SnTe₂Zn in No. 186 by PBEsol+D3(BJ) => V/N 31.1 Å³/atom
C₃Si₂W in No. 156, B(C) (next to 4 Si), 1-in-12 replacement by hybrid DFT (HSE06) (remark: doubtful: it includes the strain energy of another functional's geometry) => substitution energy 1.55 eV
S₄Sb₆Te₅ in No. 12, 2D slab, 2 ML by DFT (r2SCAN) => E_vac − E_CBM 4.63 eV
Bi₂Pd₅ in No. 2, neutral Pd(Bi) (11-fold site), 28 atoms per supercell by N12 => density of states N(E) averaged over approximately E_F ± 0.4 eV 0.565 states/eV per atom
FrH₅Rb₄ in No. 71, O(H) (site 1 of 3), 1-in-15 replacement by DFT-PBEsol => substitution energy -1.23 eV
Mn2Ge in I4/mmm, (001) surface, 6.1 Å film by DFT (LDA) (remark: doubtful: it includes the strain energy of another functional's geometry) => surface energy σ 1.17 J m⁻²
AgBS₂ in No. 15 by DFT (r2SCAN) => formation energy -0.34 eV atom⁻¹
Ni4Ag3In3 in P-3m1, neutral In-on-Ag antisite (11-fold site), 30-atom cell by hybrid DFT (HSE06) => density of states N(E) averaged over approximately E_F ± 0.4 eV 0.387 states/eV per atom
InB4PSb4 in I-4, neutral Sb interstitial, 30-atom cell, from the pure elements by hybrid DFT (HSE06) (remark: doubtful: it includes the strain energy of another functional's geometry) => E_f 5.27 eV
damiaoite (In₂Pt), Ta(Pt), 1-in-8 replacement by optB88-vdW => density of states N(E) averaged over approximately E_F ± 0.4 eV 0.458 states/eV per atom
Ag₂MoTe₄ in No. 111 by r2SCANh => computed energy band gap 0.55 eV
Se₄TiZr in No. 10, W(Zr), 1-in-4 replacement by rev-vdW-DF2 => density of states N(E) averaged over approximately E_F ± 0.4 eV 0.435 states/eV per atom